{"compound": "MgLaIrGe2", "space_group": "I-4m2", "system": "uniaxial strain ∥ [001]: +2.4%", "method": "HSEsol", "mean density of states in a window of roughly ±0.2 eV centred on E_F [states/eV per atom]": 0.310, "E(ε) − E(0) [meV atom⁻¹]": 5.507, "uniaxial stress σ (positive in tension) [GPa]": 3.739}
{"compound": "PdCuAuIn", "space_group": "Pmmm", "method": "vdW-DF-C09", "mean density of states in a window of roughly ±0.2 eV centred on E_F [states/eV per atom]": 0.387, "mean carrier speed at the Fermi energy [10⁵ m/s]": 7.414}
{"compound": "HfTiGe", "space_group": "P4/nmm", "system": "at the lattice parameters of HfTiSi", "method": "DFT-PBEsol", "mean density of states in a window of roughly ±0.2 eV centred on E_F [states/eV per atom]": 0.771}
{"compound": "PtPdSb4", "space_group": "P4/mmm", "method": "DFT-PBEsol", "mean density of states in a window of roughly ±0.2 eV centred on E_F [states/eV per atom]": 0.303}
{"compound": "Y3CoZn2", "space_group": "P4/mmm", "method": "DFT-r2SCAN", "remark": "doubtful", "mean density of states in a window of roughly ±0.2 eV centred on E_F [states/eV per atom]": 0.635}
{"compound": "CuGePSe", "space_group": "R3m", "system": "+0.75% biaxial strain in the (10-10) plane", "method": "r²SCAN-L", "mean density of states in a window of roughly ±0.2 eV centred on E_F [states/eV per atom]": 0.154, "mean carrier speed at the Fermi energy [10⁵ m/s]": 3.670}
{"compound": "Ga3AlNAs3", "space_group": "Pmm2", "method": "DFT-PBEsol", "mean density of states in a window of roughly ±0.2 eV centred on E_F [states/eV per atom]": 0.041}
{"compound": "Pt5Ni4Ag", "space_group": "P4/mmm", "method": "BEEF-vdW", "mean density of states in a window of roughly ±0.2 eV centred on E_F [states/eV per atom]": 1.201, "spin polarisation near the Fermi level [%]": -46.40, "highest spin moment of any atom [μB]": 0.698}